Relaxed structures from a DFT study of interstitial H near the interface of amorphous SiO2 on monolayer MoS2

They can include metastable forms and reference structures, such as a clean host or a free molecule. Learned potentials proposed many of the starting structures, and made any amorphous part.

A periodic cell (H9Mo16O86S32Si41, net moment 1 μB), relaxed in r2SCAN+rVV10:
184
Lattice="12.6898 0 0 0 10.9897 0 0 0 22.2049" pbc="T T T"
H 10.96 3.321 0.373
S 11.823 2.818 1.339
S 0.832 0.02 1.549
S 3.985 0.012 1.544
S 7.148 0.01 1.518
S 2.402 2.749 1.546
S 5.568 2.757 1.528
S 8.717 2.758 1.502
S 0.842 5.52 1.507
S 3.991 5.499 1.532
S 7.151 5.502 1.521
S 10.322 5.531 1.503
S 5.574 8.253 1.53
S 8.745 8.262 1.517
S 11.919 8.254 1.524
S 10.337 10.978 1.497
S 2.421 8.255 1.562
Mo 10.325 1.845 3.022
Mo 11.914 4.602 3.021
Mo 4 1.847 3.097
Mo 7.161 1.841 3.077
Mo 2.404 4.586 3.085
Mo 5.577 4.585 3.087
Mo 8.75 4.588 3.063
Mo 0.815 7.334 3.083
Mo 3.999 7.324 3.094
Mo 7.171 7.335 3.073
Mo 10.329 7.342 3.072
Mo 2.409 10.082 3.111
Mo 5.576 10.087 3.09
Mo 8.744 10.085 3.066
Mo 11.923 10.086 3.075
Mo 0.871 1.815 3.152
S 7.169 0.013 4.638
S 10.325 0.019 4.596
S 5.592 2.758 4.649
S 8.77 2.751 4.616
S 11.917 2.771 4.561
S 0.796 5.494 4.622
S 3.991 5.495 4.648
S 7.176 5.502 4.632
S 10.343 5.496 4.609
S 5.593 8.242 4.63
S 8.749 8.256 4.631
S 11.913 8.252 4.636
S 3.998 0.02 4.651
S 2.431 2.766 4.677
S 2.405 8.237 4.653
S 0.815 10.977 4.68
H 4.858 8.758 6.855
O 11.151 1.372 7.106
H 11.805 6.705 7.212
O 4.606 9.529 7.374
H 10.797 0.555 7.473
O 10.982 3.969 7.661
H 10.241 8.36 7.696
O 9.706 9.17 7.747
O 11.027 6.65 7.778
O 0.64 2.741 7.91
Si 11.699 2.569 8.034
O 7.198 9.863 8
Si 5.658 10.092 8.46
Si 10.835 5.265 8.629
O 5.285 0.656 8.692
Si 8.424 9.088 8.73
O 3.106 2.15 8.857
O 8.028 7.562 9.091
Si 1.552 2.338 9.203
O 9.339 5.304 9.23
O 5.517 3.134 9.434
Si 4.567 1.839 9.504
O 6.619 5.417 9.476
O 11.392 2.245 9.613
O 11.996 5.139 9.749
O 0.925 0.92 9.759
Si 8.042 6.117 9.782
O 5.547 9.311 9.87
O 8.733 9.819 10.137
O 4.054 5.128 10.248
Si 5.542 4.512 10.271
Si 12.141 1.071 10.45
O 1.314 3.47 10.36
O 1.65 6.066 10.432
O 11.194 10.748 10.41
Si 0.583 4.878 10.697
O 3.702 7.648 10.686
Si 3.141 6.195 11.033
O 9.116 1.233 11.132
O 4.411 1.553 11.092
Si 4.536 8.948 11.058
Si 9.698 10.699 11.05
O 3.467 10.142 11.289
O 8.12 6.082 11.402
O 5.874 4.368 11.859
O 12.432 1.477 11.993
O 10.565 5.982 11.988
Si 3.748 0.511 12.129
O 9.144 3.667 12.178
O 0.185 4.993 12.283
O 6.98 2.138 12.402
Si 8.605 2.148 12.369
Si 9.149 5.291 12.357
O 5.444 8.744 12.39
O 0.742 10.082 12.501
O 3.127 5.965 12.648
O 9.736 10.097 12.562
O 2.364 1.15 12.657
O 12.536 7.612 12.739
Si 0.837 0.674 12.877
Si 11.89 6.138 12.898
Si 6.061 3.3 13.052
O 4.772 0.096 13.321
Si 0.697 8.778 13.452
O 7.303 10.337 13.519
Si 5.779 9.83 13.552
O 9.063 1.345 13.723
O 4.657 2.791 13.693
O 2.218 8.234 13.683
Si 8.853 10.712 13.791
O 8.873 5.603 13.909
Si 2.78 6.747 14.023
O 6.881 3.905 14.324
O 0.445 0.883 14.422
O 11.412 6.007 14.445
O 1.598 6.021 14.892
O 4.141 6.844 14.911
O 0.059 9.283 14.871
O 5.534 9.122 14.974
Si 9.906 6.052 15.062
Si 4.061 2.855 15.205
O 2.814 3.85 15.21
O 9.347 10.102 15.185
O 9.323 7.486 15.528
Si 0.273 10.738 15.565
O 3.566 1.406 15.715
Si 6.767 3.679 15.926
Si 4.813 7.974 15.851
Si 1.8 4.83 15.98
O 5.192 3.432 16.224
O 9.924 5.007 16.295
Si 9.241 8.914 16.271
O 7.601 2.36 16.398
O 1.631 10.713 16.437
O 11.754 0.227 16.48
O 0.503 3.953 16.455
O 3.656 8.691 16.728
O 7.366 4.923 16.785
Si 2.673 0.848 16.942
O 5.924 7.402 16.905
O 7.857 9.143 17.108
O 10.522 8.934 17.239
O 2.441 5.449 17.341
Si 8.845 4.924 17.499
O 9.603 1.124 17.583
O 1.886 2.058 17.666
Si 11.161 0.839 17.843
Si 8.361 2.112 17.822
Si 0.608 3.056 17.83
O 3.64 0.095 17.992
Si 6.666 8.414 17.959
Si 3.85 9.483 18.132
O 11.972 2.207 18.184
O 8.955 3.543 18.332
O 9.155 6.172 18.45
O 5.44 9.34 18.537
O 12.667 8.518 18.705
Si 11.152 9.097 18.717
H 6.779 0.818 18.778
Si 2.106 5.259 18.934
O 7.346 1.573 18.957
O 0.968 4.084 19.031
O 11.262 10.702 19.017
O 2.717 8.904 19.126
O 7.399 7.823 19.274
H 3.938 4.108 19.513
O 1.537 6.613 19.572
Si 8.881 7.237 19.638
Si 1.311 8.211 19.593
O 10.102 8.317 19.694
O 3.443 4.891 19.764
O 8.848 6.544 21.09
O 0.925 8.767 21.055
H 8.043 6.108 21.387
H 1.589 8.713 21.753

A periodic cell (H9Mo16O86S32Si41, charge +1), relaxed in r2SCAN+rVV10:
184
Lattice="12.6898 0 0 0 10.9897 0 0 0 22.2049" pbc="T T T"
H 10.927 2.139 1.185
S 12.151 2.856 1.399
S 7.213 0.009 1.544
S 2.509 2.767 1.542
S 8.772 2.779 1.529
S 0.911 5.548 1.539
S 10.391 5.534 1.523
S 8.809 8.259 1.541
S 11.992 8.255 1.548
S 0.905 10.984 1.536
S 10.398 10.953 1.522
S 4.064 0.011 1.559
S 5.642 2.764 1.555
S 4.064 5.511 1.565
S 7.218 5.506 1.557
S 2.497 8.257 1.589
S 5.641 8.255 1.56
Mo 0.905 1.833 3.072
Mo 4.067 1.845 3.111
Mo 7.23 1.841 3.102
Mo 10.407 1.845 3.053
Mo 2.471 4.594 3.111
Mo 5.645 4.587 3.121
Mo 8.826 4.595 3.094
Mo 11.984 4.624 3.063
Mo 4.071 7.335 3.131
Mo 7.236 7.341 3.103
Mo 10.399 7.348 3.096
Mo 0.886 7.351 3.115
Mo 2.479 10.098 3.122
Mo 5.644 10.088 3.119
Mo 8.808 10.084 3.091
Mo 11.995 10.092 3.094
S 10.392 0.026 4.62
S 8.843 2.749 4.64
S 11.993 2.777 4.581
S 10.41 5.511 4.644
S 0.878 0.033 4.662
S 4.063 0.026 4.676
S 7.238 0.016 4.668
S 2.463 2.753 4.66
S 5.653 2.753 4.675
S 0.868 5.507 4.659
S 4.056 5.497 4.681
S 7.245 5.506 4.664
S 2.474 8.262 4.683
S 5.665 8.251 4.672
S 8.816 8.26 4.658
S 11.981 8.268 4.664
O 11.125 1.419 7.09
H 4.521 8.537 7.287
O 4.535 9.493 7.388
H 10.752 0.624 7.486
O 10.971 4.01 7.654
H 11.999 6.919 7.707
H 10.186 8.336 7.69
O 9.633 9.137 7.687
O 11.072 6.697 7.845
O 0.623 2.767 7.903
Si 11.682 2.608 8.039
O 7.141 9.845 7.964
Si 5.61 10.085 8.454
O 5.248 0.657 8.621
Si 10.826 5.288 8.655
Si 8.372 9.082 8.705
O 3.081 2.151 8.83
O 7.98 7.562 9.09
Si 1.532 2.343 9.197
O 9.31 5.318 9.196
O 5.498 3.12 9.413
Si 4.543 1.828 9.475
O 6.597 5.405 9.466
O 11.368 2.261 9.605
O 0.892 0.923 9.728
O 11.986 5.13 9.763
Si 8.013 6.114 9.78
O 5.524 9.322 9.87
O 8.704 9.838 10.088
O 4.032 5.107 10.23
Si 5.522 4.494 10.261
Si 12.114 1.073 10.435
O 1.3 3.462 10.363
O 1.637 6.059 10.424
O 11.162 10.756 10.373
O 3.705 7.628 10.643
Si 0.575 4.87 10.714
Si 3.132 6.184 11.021
Si 9.666 10.703 11.022
O 9.089 1.236 11.111
O 4.393 1.514 11.053
Si 4.513 8.935 11.057
O 3.431 10.115 11.284
O 8.108 6.071 11.395
O 5.855 4.353 11.846
O 12.409 1.47 11.977
O 10.552 5.963 11.988
Si 3.722 0.493 12.109
O 9.121 3.658 12.172
O 0.177 4.988 12.294
O 6.958 2.128 12.399
Si 8.582 2.139 12.361
Si 9.132 5.28 12.359
O 5.42 8.728 12.386
O 0.713 10.075 12.485
O 9.703 10.084 12.525
O 2.341 1.144 12.627
O 3.123 5.968 12.634
O 12.512 7.605 12.734
Si 0.815 0.667 12.863
Si 11.872 6.131 12.905
Si 6.041 3.292 13.047
O 4.751 0.088 13.298
Si 0.675 8.773 13.441
Si 5.756 9.823 13.544
O 7.281 10.323 13.508
O 9.048 1.327 13.706
O 4.635 2.783 13.68
O 2.199 8.232 13.662
Si 8.834 10.694 13.77
O 8.855 5.594 13.909
Si 2.763 6.747 14.009
O 6.857 3.906 14.317
O 0.431 0.879 14.408
O 11.392 6 14.451
O 1.575 6.018 14.867
O 4.118 6.843 14.905
O 0.043 9.279 14.862
O 5.503 9.125 14.968
Si 9.885 6.041 15.067
Si 4.036 2.852 15.192
O 2.788 3.844 15.191
O 9.341 10.081 15.159
O 9.301 7.472 15.537
Si 0.256 10.736 15.553
O 3.544 1.402 15.704
Si 4.789 7.973 15.844
Si 6.74 3.679 15.919
Si 1.774 4.827 15.956
O 5.163 3.435 16.214
O 9.901 4.998 16.302
Si 9.226 8.909 16.26
O 7.57 2.356 16.389
O 0.478 3.953 16.437
O 1.609 10.711 16.431
O 11.734 0.223 16.467
O 3.631 8.685 16.727
O 7.341 4.918 16.786
Si 2.651 0.848 16.932
O 5.905 7.405 16.895
O 7.841 9.15 17.096
O 10.504 8.929 17.236
O 2.416 5.454 17.316
Si 8.818 4.912 17.502
O 9.58 1.121 17.565
O 1.863 2.06 17.654
Si 11.139 0.843 17.825
Si 8.332 2.1 17.808
Si 0.585 3.058 17.813
Si 6.649 8.421 17.943
O 3.616 0.097 17.986
Si 3.832 9.486 18.122
O 11.949 2.209 18.171
O 8.919 3.529 18.335
O 9.131 6.148 18.472
O 5.423 9.346 18.528
H 6.724 0.818 18.726
O 12.642 8.521 18.738
Si 11.128 9.104 18.713
O 7.32 1.54 18.939
Si 2.086 5.259 18.906
O 0.946 4.089 19.013
O 11.238 10.709 19.008
O 2.704 8.908 19.13
O 7.381 7.827 19.26
H 3.993 4.194 19.359
O 1.521 6.607 19.566
Si 8.861 7.244 19.629
Si 1.303 8.205 19.589
O 3.432 4.882 19.726
O 10.078 8.327 19.697
O 8.812 6.58 21.105
O 0.962 8.743 21.081
H 8.065 6.004 21.291
H 1.71 8.793 21.685

A periodic cell (H9Mo16O86S32Si41, charge +1), relaxed in r2SCAN+rVV10:
184
Lattice="12.6898 0 0 0 10.9897 0 0 0 22.2049" pbc="T T T"
H 9.931 2.107 1.192
S 8.699 2.819 1.409
S 5.645 2.734 1.546
S 12.075 2.757 1.526
S 7.241 5.503 1.547
S 10.455 5.507 1.524
S 8.848 8.237 1.541
S 10.445 10.923 1.524
S 7.244 10.954 1.533
S 2.512 2.741 1.556
S 0.935 5.495 1.554
S 4.09 5.483 1.567
S 2.521 8.226 1.594
S 5.666 8.23 1.559
S 12.031 8.221 1.555
S 0.935 10.971 1.553
S 4.082 10.972 1.561
Mo 0.928 1.817 3.103
Mo 4.088 1.817 3.113
Mo 7.253 1.801 3.075
Mo 10.44 1.817 3.054
Mo 2.507 4.565 3.123
Mo 5.68 4.56 3.113
Mo 8.865 4.585 3.067
Mo 12.023 4.577 3.091
Mo 0.918 7.313 3.124
Mo 4.102 7.307 3.134
Mo 7.268 7.322 3.1
Mo 10.435 7.319 3.099
Mo 2.508 10.066 3.131
Mo 5.673 10.061 3.115
Mo 8.844 10.061 3.092
Mo 12.03 10.057 3.099
S 10.43 -0.001 4.624
S 8.858 2.735 4.604
S 12.008 2.736 4.621
S 10.428 5.481 4.645
S 2.501 2.728 4.676
S 5.692 2.721 4.662
S 0.907 5.476 4.675
S 4.101 5.469 4.683
S 7.286 5.479 4.652
S 2.507 8.229 4.689
S 5.697 8.228 4.673
S 8.848 8.235 4.657
S 12.013 8.235 4.671
S 0.908 10.984 4.676
S 4.094 10.988 4.679
S 7.269 10.987 4.659
O 11.079 1.42 7.114
H 4.515 8.516 7.321
O 4.527 9.474 7.399
H 10.731 0.618 7.518
O 10.95 4.014 7.657
H 11.974 6.928 7.676
H 10.166 8.339 7.683
O 9.618 9.144 7.689
O 11.05 6.701 7.822
O 0.597 2.765 7.899
Si 11.655 2.611 8.047
O 7.129 9.861 7.969
Si 5.597 10.093 8.456
O 5.22 0.664 8.602
Si 10.81 5.3 8.647
Si 8.357 9.092 8.708
O 3.062 2.164 8.823
O 7.955 7.573 9.09
Si 1.513 2.354 9.193
O 9.296 5.335 9.194
O 5.483 3.122 9.41
Si 4.523 1.833 9.465
O 6.583 5.408 9.462
O 11.355 2.278 9.619
O 0.878 0.937 9.736
O 11.976 5.156 9.752
Si 7.995 6.124 9.779
O 5.518 9.351 9.884
O 8.697 9.843 10.091
O 4.016 5.107 10.229
Si 5.508 4.496 10.258
Si 12.101 1.088 10.445
O 1.284 3.481 10.352
O 1.629 6.078 10.421
O 11.151 10.77 10.379
O 3.714 7.63 10.633
Si 0.563 4.891 10.704
O 4.374 1.509 11.041
Si 3.125 6.193 11.017
Si 9.655 10.711 11.026
O 9.074 1.243 11.113
Si 4.505 8.943 11.062
O 3.412 10.111 11.294
O 8.091 6.08 11.393
O 5.843 4.358 11.843
O 12.397 1.485 11.986
O 10.535 5.972 11.984
Si 3.707 0.496 12.107
O 9.105 3.667 12.172
O 0.164 5.005 12.284
O 6.944 2.134 12.4
Si 8.568 2.148 12.362
Si 9.116 5.29 12.357
O 5.41 8.734 12.393
O 0.696 10.088 12.488
O 9.691 10.094 12.529
O 2.329 1.152 12.628
O 3.114 5.982 12.63
O 12.492 7.619 12.734
Si 0.803 0.678 12.868
Si 11.857 6.142 12.9
Si 6.028 3.3 13.046
O 4.742 0.099 13.294
Si 0.659 8.784 13.442
Si 5.745 9.833 13.547
O 7.271 10.331 13.513
O 9.035 1.338 13.707
O 4.621 2.792 13.677
O 2.183 8.242 13.659
Si 8.823 10.705 13.774
O 8.839 5.606 13.906
Si 2.75 6.759 14.006
O 6.843 3.914 14.315
O 0.424 0.89 14.415
O 11.378 6.006 14.446
O 1.562 6.027 14.862
O 4.103 6.857 14.904
O 0.03 9.289 14.864
O 5.486 9.141 14.973
Si 9.872 6.05 15.064
Si 4.021 2.861 15.188
O 2.772 3.852 15.185
O 9.332 10.092 15.162
O 9.294 7.482 15.536
Si 0.245 10.744 15.558
O 3.531 1.411 15.702
Si 4.774 7.985 15.846
Si 6.724 3.691 15.918
Si 1.76 4.837 15.951
O 5.147 3.447 16.211
O 9.886 5.005 16.297
Si 9.218 8.918 16.262
O 7.552 2.367 16.392
O 0.465 3.964 16.435
O 1.599 10.718 16.435
O 11.723 0.232 16.471
O 3.617 8.694 16.732
O 7.326 4.93 16.783
Si 2.64 0.859 16.932
O 5.892 7.417 16.896
O 7.833 9.157 17.098
O 10.496 8.937 17.239
O 2.406 5.464 17.309
Si 8.804 4.924 17.498
O 9.569 1.137 17.561
O 1.851 2.071 17.651
Si 11.126 0.856 17.827
Si 8.32 2.113 17.808
Si 0.574 3.07 17.811
Si 6.638 8.431 17.943
O 3.608 0.111 17.985
Si 3.822 9.499 18.125
O 11.938 2.221 18.171
O 8.903 3.543 18.335
O 9.119 6.164 18.463
O 5.413 9.359 18.528
H 6.714 0.831 18.73
O 12.632 8.539 18.748
Si 11.116 9.117 18.716
O 7.314 1.551 18.945
Si 2.078 5.272 18.899
O 0.937 4.102 19.009
O 11.219 10.723 19.01
O 2.695 8.926 19.136
H 3.984 4.207 19.349
O 7.368 7.837 19.262
O 1.514 6.621 19.558
Si 8.849 7.254 19.626
Si 1.295 8.219 19.594
O 3.426 4.896 19.716
O 10.066 8.337 19.699
O 8.8 6.58 21.099
O 0.96 8.746 21.091
H 8.038 6.025 21.286
H 1.712 8.798 21.69

A periodic cell (H9Mo16O86S32Si41, net moment 1 μB), relaxed in r2SCAN+rVV10:
184
Lattice="12.6898 0 0 0 10.9897 0 0 0 22.2049" pbc="T T T"
H 10.01 5.834 0.232
S 0.721 5.732 1.431
S 6.956 5.717 1.429
S 0.668 0.199 1.469
S 3.83 0.212 1.466
S 6.997 0.206 1.46
S 10.184 0.196 1.461
S 8.587 2.928 1.457
S 11.784 2.932 1.453
S 2.257 2.963 1.462
S 5.415 2.96 1.461
S 3.832 5.711 1.464
S 11.768 8.447 1.477
S 2.264 8.455 1.514
S 5.418 8.455 1.47
S 8.594 8.457 1.462
S 10.172 5.665 1.586
Mo 0.673 2.034 3.015
Mo 3.837 2.046 3.015
Mo 7.001 2.035 3.016
Mo 10.185 2.023 3.013
Mo 2.259 4.803 3.023
Mo 5.411 4.802 3.019
Mo 8.464 4.769 3.013
Mo 11.899 4.777 3.004
Mo 0.664 7.528 3.038
Mo 3.842 7.526 3.034
Mo 7.012 7.527 3.015
Mo 10.175 7.565 3.03
Mo 2.254 10.295 3.037
Mo 5.415 10.29 3.022
Mo 8.586 10.275 3.014
Mo 11.768 10.274 3.027
S 10.18 5.65 4.509
S 0.663 0.214 4.587
S 3.838 0.229 4.58
S 7.004 0.21 4.578
S 10.165 0.196 4.561
S 8.594 2.935 4.573
S 2.256 2.956 4.574
S 5.418 2.959 4.574
S 11.777 2.951 4.553
S 0.694 5.708 4.614
S 3.838 5.699 4.59
S 6.973 5.713 4.605
S 5.435 8.448 4.56
S 8.587 8.449 4.582
S 11.761 8.448 4.596
S 2.255 8.457 4.592
H 4.817 9 6.697
O 11.33 1.281 7.081
H 11.86 6.581 7.205
O 4.639 9.744 7.284
H 10.801 0.543 7.403
O 11.052 3.883 7.678
H 10.304 8.331 7.708
O 9.747 9.126 7.747
O 11.117 6.561 7.818
Si 11.792 2.49 8.04
O 0.733 2.682 7.951
O 7.23 9.784 8.008
Si 5.694 10.057 8.459
Si 10.903 5.173 8.656
Si 8.469 9.029 8.734
O 5.429 0.6 8.893
O 3.182 2.038 8.919
O 8.117 7.497 9.106
Si 1.624 2.24 9.243
O 9.404 5.224 9.252
O 5.549 3.122 9.475
O 6.692 5.37 9.508
Si 4.643 1.803 9.6
O 11.448 2.14 9.606
O 5.475 9.091 9.738
O 0.98 0.819 9.77
O 12.043 5.01 9.793
Si 8.12 6.057 9.802
O 8.756 9.774 10.14
Si 5.601 4.496 10.315
O 4.141 5.17 10.284
O 1.378 3.356 10.416
O 11.235 10.653 10.419
Si 12.192 0.968 10.45
O 1.685 5.955 10.465
Si 0.631 4.761 10.741
O 3.592 7.656 10.83
Si 4.547 8.911 11.03
O 9.174 1.173 11.147
Si 3.155 6.147 11.092
Si 9.737 10.632 11.058
O 4.472 1.603 11.202
O 3.573 10.184 11.239
O 8.197 6.028 11.422
O 5.924 4.329 11.906
O 12.477 1.371 11.998
O 10.637 5.928 12.013
Si 3.811 0.498 12.173
O 9.22 3.607 12.192
O 0.233 4.888 12.327
O 5.528 8.742 12.317
O 7.046 2.096 12.425
Si 8.671 2.092 12.385
Si 9.222 5.231 12.373
O 0.834 9.994 12.527
O 9.772 10.026 12.568
O 2.408 1.094 12.698
O 3.144 5.855 12.698
O 12.636 7.521 12.76
Si 0.886 0.591 12.895
Si 11.961 6.061 12.926
Si 6.121 3.248 13.087
O 4.803 0.024 13.37
Si 0.778 8.693 13.484
Si 5.835 9.768 13.538
O 7.348 10.304 13.533
O 9.13 1.284 13.737
O 4.727 2.73 13.747
O 2.294 8.149 13.744
Si 8.903 10.653 13.8
O 8.938 5.533 13.926
Si 2.831 6.649 14.073
O 0.475 0.801 14.436
O 6.949 3.842 14.362
O 11.473 5.957 14.473
O 4.206 6.728 14.942
O 5.614 8.989 14.927
O 0.118 9.2 14.892
O 1.651 5.94 14.96
Si 9.965 5.986 15.083
O 9.394 10.029 15.191
Si 4.136 2.787 15.261
O 2.893 3.784 15.283
O 9.361 7.409 15.558
Si 0.332 10.657 15.582
O 3.639 1.337 15.765
Si 4.89 7.879 15.845
Si 6.847 3.598 15.961
Si 1.862 4.752 16.047
O 5.277 3.349 16.278
O 9.997 4.932 16.308
Si 9.281 8.847 16.281
O 7.69 2.277 16.418
O 1.698 10.638 16.441
O 11.82 0.137 16.512
O 0.57 3.864 16.511
O 3.744 8.625 16.712
O 7.448 4.836 16.831
O 5.997 7.316 16.91
Si 2.736 0.762 16.976
O 7.898 9.084 17.121
O 10.552 8.865 17.258
O 2.49 5.374 17.414
Si 8.934 4.826 17.521
O 9.666 1.008 17.631
O 1.946 1.96 17.716
Si 8.439 2.021 17.846
Si 11.23 0.741 17.88
Si 0.671 2.96 17.882
Si 6.726 8.328 17.971
O 3.694 10.984 18.024
Si 3.911 9.381 18.139
O 12.03 2.112 18.223
O 9.059 3.444 18.346
O 9.259 6.062 18.488
O 0.039 8.392 18.639
O 5.495 9.23 18.568
Si 11.227 9 18.715
H 6.817 0.772 18.796
O 7.406 1.508 18.977
Si 2.149 5.169 19.005
O 11.352 10.595 19.044
O 1.025 3.982 19.089
O 2.773 8.77 19.106
O 7.484 7.728 19.275
H 3.964 4.011 19.63
O 1.562 6.519 19.642
Si 8.964 7.152 19.636
Si 1.35 8.118 19.575
O 10.197 8.21 19.714
O 3.484 4.814 19.844
O 0.906 8.753 20.985
O 8.888 6.447 21.103
H 8.014 6.218 21.447
H 1.529 8.733 21.726

A periodic cell (H9Mo16O86S32Si41, net moment 1 μB), relaxed in r2SCAN+rVV10:
184
Lattice="12.6898 0 0 0 10.9897 0 0 0 22.2049" pbc="T T T"
H 11.901 2.754 0.307
S 7.141 0.004 1.53
S 2.42 2.748 1.531
S 5.57 2.747 1.53
S 8.73 2.75 1.524
S 0.825 5.519 1.534
S 3.983 5.486 1.537
S 7.144 5.491 1.539
S 10.284 5.537 1.507
S 5.563 8.238 1.536
S 11.892 8.238 1.548
S 8.721 8.263 1.53
S 0.822 10.926 1.508
S 3.98 10.977 1.532
S 10.321 10.976 1.526
S 2.411 8.22 1.565
S 11.955 2.773 1.661
Mo 0.891 1.719 3.082
Mo 3.991 1.824 3.083
Mo 7.153 1.836 3.086
Mo 10.29 1.811 3.08
Mo 2.405 4.581 3.096
Mo 5.562 4.575 3.093
Mo 8.742 4.582 3.087
Mo 11.857 4.709 3.079
Mo 0.803 7.328 3.101
Mo 3.992 7.305 3.101
Mo 7.154 7.331 3.086
Mo 10.287 7.338 3.092
Mo 2.396 10.053 3.098
Mo 5.563 10.076 3.09
Mo 8.727 10.076 3.084
Mo 11.914 10.07 3.093
S 11.952 2.777 4.547
S 3.981 0.003 4.642
S 7.147 0.008 4.646
S 2.412 2.739 4.646
S 5.569 2.74 4.649
S 8.743 2.744 4.649
S 7.152 5.493 4.642
S 5.575 8.236 4.639
S 10.31 10.984 4.632
S 0.811 5.5 4.657
S 3.985 5.48 4.659
S 10.286 5.526 4.667
S 2.401 8.227 4.659
S 11.892 8.242 4.651
S 8.716 8.257 4.652
S 0.819 10.947 4.679
H 4.857 8.793 6.838
O 11.162 1.376 7.103
H 11.831 6.717 7.239
O 4.607 9.553 7.375
H 10.8 0.565 7.473
O 10.994 3.975 7.659
H 10.252 8.371 7.702
O 11.046 6.657 7.795
O 9.714 9.18 7.751
O 0.651 2.745 7.914
Si 11.71 2.573 8.032
O 7.202 9.862 8.002
Si 5.664 10.095 8.465
Si 10.847 5.267 8.634
O 5.304 0.659 8.719
Si 8.432 9.093 8.732
O 3.115 2.146 8.86
O 8.045 7.565 9.093
Si 1.561 2.337 9.205
O 9.348 5.304 9.231
O 5.521 3.144 9.436
Si 4.576 1.847 9.514
O 6.63 5.424 9.477
O 11.399 2.245 9.61
O 0.931 0.919 9.758
O 12.003 5.129 9.756
Si 8.054 6.12 9.784
O 5.549 9.297 9.866
O 8.734 9.828 10.139
O 4.065 5.146 10.247
Si 5.55 4.523 10.271
Si 12.146 1.071 10.447
O 1.325 3.466 10.366
O 1.655 6.064 10.435
O 11.197 10.75 10.411
Si 0.591 4.872 10.702
O 3.688 7.662 10.703
Si 3.143 6.201 11.037
O 9.123 1.239 11.135
O 4.414 1.576 11.105
Si 4.538 8.957 11.061
Si 9.701 10.704 11.052
O 3.481 10.162 11.286
O 8.131 6.086 11.403
O 5.881 4.377 11.861
O 12.438 1.478 11.991
O 10.575 5.985 11.99
Si 3.755 0.526 12.135
O 9.153 3.672 12.184
O 0.193 4.989 12.289
O 6.987 2.147 12.405
Si 8.612 2.154 12.373
Si 9.159 5.296 12.36
O 5.448 8.754 12.393
O 0.752 10.083 12.501
O 9.737 10.101 12.563
O 2.368 1.155 12.668
O 3.13 5.961 12.651
O 12.549 7.612 12.735
Si 0.84 0.676 12.878
Si 11.901 6.139 12.899
Si 6.069 3.31 13.053
O 4.779 0.107 13.326
Si 0.706 8.778 13.451
O 7.307 10.34 13.531
Si 5.781 9.838 13.558
O 9.068 1.35 13.726
O 4.667 2.8 13.698
O 2.226 8.234 13.687
Si 8.858 10.717 13.794
O 8.883 5.611 13.911
Si 2.786 6.745 14.025
O 6.89 3.918 14.324
O 0.437 0.884 14.42
O 11.422 6.016 14.447
O 1.605 6.019 14.897
O 4.149 6.841 14.911
O 0.062 9.281 14.868
O 5.527 9.129 14.978
Si 9.917 6.061 15.065
Si 4.074 2.862 15.211
O 2.816 3.843 15.216
O 9.36 10.108 15.187
O 9.333 7.492 15.534
Si 0.286 10.734 15.562
O 3.595 1.411 15.727
Si 6.778 3.692 15.926
Si 4.816 7.973 15.852
Si 1.806 4.828 15.983
O 5.202 3.452 16.227
O 9.938 5.015 16.297
Si 9.246 8.922 16.274
O 7.607 2.368 16.394
O 1.659 10.705 16.408
O 11.784 0.219 16.5
O 0.508 3.954 16.462
O 3.657 8.678 16.737
O 7.382 4.931 16.79
Si 2.688 0.841 16.937
O 5.933 7.402 16.9
O 7.857 9.152 17.104
O 10.52 8.945 17.249
O 2.45 5.444 17.344
Si 8.86 4.927 17.503
O 9.616 1.127 17.564
O 1.884 2.042 17.658
Si 11.169 0.841 17.848
Si 8.374 2.114 17.813
Si 0.617 3.05 17.832
O 3.641 0.085 17.997
Si 6.672 8.414 17.956
Si 3.852 9.473 18.139
O 11.977 2.21 18.196
O 8.97 3.541 18.328
O 9.173 6.167 18.463
O 5.443 9.333 18.54
O 12.671 8.533 18.706
Si 11.153 9.104 18.725
H 6.797 0.812 18.772
O 7.364 1.567 18.95
Si 2.113 5.259 18.936
O 0.989 4.07 19.037
O 11.256 10.71 19.03
O 2.72 8.895 19.134
O 7.409 7.821 19.266
H 3.972 4.148 19.513
O 1.522 6.607 19.565
Si 8.888 7.238 19.644
Si 1.309 8.207 19.596
O 10.109 8.319 19.702
O 3.452 4.911 19.773
O 8.844 6.554 21.099
O 0.921 8.752 21.061
H 8.038 6.124 21.399
H 1.569 8.656 21.772
